Si2CGe (P3m1) / GGA-PBEsol / DOS within ~0.2 eV of EF 0.212 states/eV per atom
Y2Re4SiGeC2 (Amm2), -3.6% biaxial strain in the (001) plane / r²SCAN (remark: doubtful: the average over energy may be far from the value at the Fermi level itself, and can even change the other way) / DOS within ~0.2 eV of EF 0.535 states/eV per atom
TiSiP2I2 (Pm), at 0.5 GPa / DFT-LDA / DOS within ~0.2 eV of EF 0.310 states/eV per atom
Si4CGe3 (Amm2), -1.6% uniaxial strain along [010] / GFN1-xTB (tight binding) / DOS within ~0.2 eV of EF 0.160 states/eV per atom / strain energy Es 2.067 meV atom⁻¹ / axial stress under uniaxial loading (tensile positive) -2.087 GPa
Sr2ZrNbO6 (strontium zirconium niobium oxide) (P4/mmm), at 16 GPa / LAK / DOS within ~0.2 eV of EF 0.208 states/eV per atom
ZrMoO6 (Pmm2), -3% biaxial strain in the (100) plane, other dimensions held / GGA-PBEsol / DOS within ~0.2 eV of EF 0.927 states/eV per atom / strain energy Es 24.45 meV atom⁻¹ / ⟨σ∥⟩ (tension positive) -8.479 GPa
Re3B (rhenium boride) (Cmcm), -1.5% uniaxial strain along [100], other dimensions held / BLYP / DOS within ~0.2 eV of EF 0.531 states/eV per atom
TiSnS2Se2 (P2/m), on the lattice of TiPtS2Se2 / GGA-PBEsol / DOS within ~0.2 eV of EF 0.217 states/eV per atom
SrRuO3 (I4/mcm), +2.4% uniaxial strain along [100] / AM05 / DOS within ~0.2 eV of EF 0.619 states/eV per atom / spin polarisation near the Fermi level -16.81 % / largest single-site spin moment (m_max) 1.024 μ_B; vs experimental value: unstrained SrRuO3 (perovskite, Pnma): ordered moment = 1.4 μB (for Ru, neutron diffraction)
nickel disilicide (NiSi2) (Fm-3m), -2.4% biaxial strain in the (110) plane, other dimensions held / r²SCAN / DOS within ~0.2 eV of EF 0.254 states/eV per atom / Fermi-surface average of vF 6.316 10⁵ m/s
TaMoSe3Te (P3m1), -1.5% uniaxial strain along [1-100] / DFT-LDA / DOS within ~0.2 eV of EF 0.622 states/eV per atom
C40 VSi2 (P6222), +1% biaxial strain in the (0001) plane / GGA-PBEsol / DOS within ~0.2 eV of EF 0.575 states/eV per atom / strain energy Es 3.144 meV atom⁻¹ / ⟨σ∥⟩ (tension positive) 4.122 GPa
In6Sn (C2/m), +1.5% biaxial strain in the (001) plane, other dimensions held / GGA-PBEsol (remark: doubtful: the k-mesh, or the interpolation on it, may be too coarse) / DOS within ~0.2 eV of EF 0.446 states/eV per atom
Th-Al compound ThAl (Cmcm), +3.6% uniaxial strain along [100] / r²SCAN / DOS within ~0.2 eV of EF 0.930 states/eV per atom / Fermi-surface average of vF 3.669 10⁵ m/s / strain energy Es 7.779 meV atom⁻¹ / axial stress under uniaxial loading (tensile positive) 2.810 GPa
Al-Pt compound Al3Pt (Pm-3m) / DFT-LDA / DOS within ~0.2 eV of EF 0.432 states/eV per atom / Fermi-surface average of vF 6.814 10⁵ m/s
Cu2PH (P-6m2), at 6 GPa / TPSS / DOS within ~0.2 eV of EF 0.358 states/eV per atom / Fermi-surface average of vF 6.489 10⁵ m/s